Computed values

We ran DFT-r2SCAN on ScZrTaO6 (space group #163) (with the lattice vectors of ScTiTaO6) and found that its electron effective mass m* is 1.20 m_0.

When BaSrZr2O6 (space group Imm2) (-1% uniaxial strain along [100]) is calculated with rSCAN, the electron effective mass m* is 0.71 m_0.

When SnGa4S7 (space group #7) is calculated with DFT-PBEsol, the electron effective mass m* is 0.35 m_0.

We ran r2SCAN+D3(BJ) on NaNbS2 (space group #187) and found that its electron effective mass m* is 0.56 m_0.